DFT results

## ZrPd2Pt5 (space group I4/mmm), (101) surface, ending in Pt over Pt and Pt and, on the other side, ending in Pd over Pt and Zr
DFT-r2SCAN results
average surface energy: 2.13 J/m^2
mean tensile surface stress averaged over in-plane directions: 2.8 N/m

## orthorhombic ScAsO$_{4}$ (space group Cmcm, orthorhombic), (001) face, top layer a half layer of Sc, then O
DFT-r2SCAN results
surface energy: 1.04 J/m^2